Calculated properties

PBEsol predicts that Y2ZrC3 in P-3m1 has an atomic volume of 14.7 Å³ per atom.
PBEsol predicts that Ru6In5Sn in Cmmm (+2% biaxial strain parallel to (001)) has an electronic DOS in a window of about ±0.4 eV centered on the Fermi energy of 0.973 states/eV per atom, a strain energy of 9.860 meV atom⁻¹ and a mean in-plane normal stress in the tension-positive convention of 4.930 GPa.